BiGaO3 in No. 161
functional: r²SCAN
total magnetic moment per atom: 0.00 Bohr magnetons per atom

MgBeGe2As4 in I-4
functional: r²SCAN
theoretical density: 4.48 g/cm^3
decomposition energy ΔE_d (compound minus competing phases): 45 meV per atom
cohesive energy per atom: 3.35 eV/atom

As4Ru in No. 15, wavelength: 980, thickness: 1000, diameter: 20, bias: 1, gap: HSE06, bands: hse06
functional: a photodiode's simulation (drift-diffusion, with HSE06's gap and carriers and r2SCAN+rVV10's spectrum)
quantum efficiency under 980 nm illumination: 0.00 %
bandwidth × quantum efficiency: 0.00 GHz

SiO2 in Ibam
functional: at 0 K, the Pockels tensor
maximum clamped Pockels coefficient r^S: 0.00 pm/V
maximum clamped n³r/ε (ε along the applied field): 0.00 pm/V
n³r^S in the optimum orientation: 0.0 pm/V

Ba2C3FLi in No. 127, (111) facet
functional: r²SCAN
remark: may be polar
surface energy per unit area: 1.02 J m-2

Bi2Ca3La3Te4 in No. 164
functional: rev-vdW-DF2
theoretical density: 6.04 g/cm^3
decomposition energy ΔE_d (compound minus competing phases): 15 meV per atom
total DOS at the Fermi energy: 0.25 per eV per atom

Be4MgSe5 in No. 82
functional: r2SCAN+rVV10
formation energy from the elements: -1.01 eV/atom

Cd2STe in No. 160
functional: G₀W₀@r2SCAN (with r2SCAN's spin-orbit coupling added)
theoretical lowest direct G₀W₀ quasiparticle gap including SOC: 0.90 eV
theoretical offset of the smallest direct gap above the band gap in G0W0 with SOC: 0.00 eV

BaFMoO2 in No. 123
functional: r2SCAN+U
total magnetic moment per atom: 0.00 Bohr magnetons per atom

La3PdGa3Si2 in P-62m, (30-32) surface
functional: r²SCAN
surface energy per unit area: 1.10 J m-2

Mg3NiO4 in No. 166, temperature: 300
functional: r2SCAN+U
remark: without scattering by spins
lattice thermal conductivity along the most conductive direction at room temperature (BTE, r2SCAN+U): 27.46 W m⁻¹ K⁻¹
r2SCAN+U BTE mean phonon thermal conductivity at room temperature neglecting phonon-isotope scattering: 25.64 W m⁻¹ K⁻¹
BTE-calculated LTC along the a axis at room temperature using r2SCAN+U: 27.46 W m⁻¹ K⁻¹
lattice thermal conductivity along the b axis at room temperature (BTE, r2SCAN+U): 27.46 W m⁻¹ K⁻¹
κ_L along c at room temperature (r2SCAN+U, phonon BTE): 16.72 W m⁻¹ K⁻¹

FN2Nb2O in No. 65
functional: GGA-PBEsol
theoretical density: 5.86 g/cm^3
decomposition energy ΔE_d (compound minus competing phases): 38 meV per atom
total DOS at the Fermi energy: 0.17 per eV per atom

sulvanite-type Cu3Se4Ta in No. 215, (110) facet
functional: r2SCAN+rVV10
surface energy per unit area: 0.77 J m-2

D019 WCo3 in P63/mmc
functional: r²SCAN
percentage of the positive CTE contribution offset by negative-Grüneisen modes at room temperature (r2SCAN): 0.00 %
mean linear thermal expansion coefficient at room temperature within the full quasi-harmonic approximation (r2SCAN): 9.1 ×10⁻⁶ K⁻¹
thermal stress σ_th per kelvin on Si (α from r2SCAN): 2.88 MPa/K

B5BeZr3 in No. 187, spin-orbit: if heavy
functional: r²SCAN
300 K resistivity of 8-nm-wide square nanowires from r2SCAN, corrected for spin-orbit interaction where applicable: 21.8 uOhm cm

BRu2Zn in No. 187
functional: r²SCAN
atomic volume: 11.9 A^3/atom

Ge4STe3 in No. 160
functional: r2SCAN+rVV10
formation energy from the elements: -0.06 eV/atom

LaTaO4 in C2/c
functional: HSE
theoretical direct band gap: 5.87 eV

CaKS3Si in No. 12
functional: HSE
theoretical bandgap: 3.72 eV

Ag4AlCd4Ga3Se6Te6 in No. 3
functional: r²SCAN
formation energy from the elements: -0.53 eV/atom

Al2GaSb3 in No. 119, temperature: 300
functional: r2SCAN+rVV10
c-axis lattice thermal conductivity at room temperature from the Boltzmann transport equation with r2SCAN: 31.46 W m⁻¹ K⁻¹

NbRbS2 in No. 187, wavelength: 850, thickness: 1500, diameter: 20, bias: 2, gap: HSE06, bands: hse06
functional: AMSET (on HSE06's bands)
electron mobility (μ_e) in the PD: 104.6 cm²/Vs
photodiode hole mobility μ_h: 145.0 cm²/Vs

KMgO4P in No. 4
functional: r²SCAN
static ε_r: 7.1

Sr4La5C18 in P4/mmm, (001) surface
functional: r²SCAN
surface energy per unit area: 0.64 J m-2